{"compound": "VCrGaC", "space_group": "P-6m2", "method": "r²SCAN", "formation energy [eV atom⁻¹]": -0.34}
{"compound": "C14H16F2O2", "space_group": "P-1", "method": "r2SCAN+SOC", "band gap Eg including spin-orbit coupling (r2SCAN) [eV]": 4.40}
{"compound": "Ga5 Ir6 Zn1", "space_group": "Immm", "method": "r²SCAN", "real part ε1 of the complex permittivity for 633 nm light": 3.3, "imaginary part of the relative permittivity at 633 nm": 17}
{"compound": "Ag1 La2 Sn2", "space_group": "P4/mbm", "method": "r²SCAN", "Vzz at the Sn nucleus [×10²¹ V/m²]": -20.1, "Sn-site field-gradient asymmetry parameter": 0.12}
{"compound": "Al1 As1 Bi1 O6", "space_group": "P-31c", "method": "r²SCAN", "wavelength at the reflectance minimum [nm]": 690, "R_min at the reflectivity dip [%]": 10}
{"compound": "Au1 Cu3 Y4", "space_group": "Pmm2", "method": "r²SCAN", "average QTAIM charge of Y [e]": 1.56, "average QTAIM charge of Cu [e]": -1.44, "average QTAIM charge of Au [e]": -1.94}
{"compound": "Ba6Au5", "space_group": "Immm", "method": "r²SCAN", "calculated bandgap energy [eV]": 0.00}
{"compound": "B4 Cr1 Ti1", "space_group": "Immm", "method": "r²SCAN", "saturation magnetization [T]": 0.44, "spin polarization P at the Fermi energy [%]": 12}